rhombohedral Mg2YPd4Al (#166); DFT-PBEsol; lowest optical-branch frequency at the BZ center (negative for an imaginary mode) 78.29 cm^-1
monoclinic ordered Hf0.6Ti0.4S2 (#12); rVV10; lowest optical-branch frequency at the BZ center (negative for an imaginary mode) -49.98 cm^-1
tetragonal BaMgAu2Ga (#119); PET-MAD-S 1.6 (machine-learned potential) (remark: doubtful: it relaxed to a cell whose proportions differ from the given one's by over 8%); lowest optical-branch frequency at the BZ center (negative for an imaginary mode) 63.76 cm^-1
TaTi2Si3 (P2/m); PET-OMAD-S (machine-learned potential); lowest optical-branch frequency at the BZ center (negative for an imaginary mode) 43.30 cm^-1
monoclinic Ga5AlN3Sb3 (#8); DFT-PBEsol; lowest optical-branch frequency at the BZ center (negative for an imaginary mode) 66.96 cm^-1
Au5Zn4Ge (P4/mmm); DFT-r2SCAN; lowest optical-branch frequency at the BZ center (negative for an imaginary mode) 27.74 cm^-1
monoclinic Tl2HgBr4 (#12); PET-MAD-S 1.6 (machine-learned potential); lowest optical-branch frequency at the BZ center (negative for an imaginary mode) 19.12 cm^-1
TaGaOCl4 (C2); rVV10; lowest optical-branch frequency at the BZ center (negative for an imaginary mode) 14.88 cm^-1